| crystal | system | theory | result |
|---|---|---|---|
| gaseous CF2BrCF2Br⁻ | doublet, anion of: 1,2-dibromotetrafluoroethane | ωB97X-D3(BJ) | min. Hirshfeld spin on one Br atom 0.13; highest bromine atomic spin population (Hirshfeld) 0.31; min. Hirshfeld spin on one C atom 0.06; highest carbon atomic spin population (Hirshfeld) 0.41; min. Hirshfeld spin on one F atom 0.00; highest fluorine atomic spin population (Hirshfeld) 0.04 |
| gaseous [(LiBr)2]⁻ | doublet, rearranged, anion of: lithium bromide dimer | ωB97X-D3(BJ) | min. Hirshfeld spin on one Br atom 0.00; highest bromine atomic spin population (Hirshfeld) 0.03 |